DFT results

## amorphous InGaZnO4, O atom (bonded to 3 In and 1 Zn at 1.94 to 2.27 Å), defect-free, quenched sample 3
DFT-r2SCAN results
remark: such values missed their lab check; a learned potential made the glass; the sign means little, as η is near 1
¹⁷O quadrupolar coupling constant C_Q: 1.81 MHz
quadrupole asymmetry parameter η: 0.95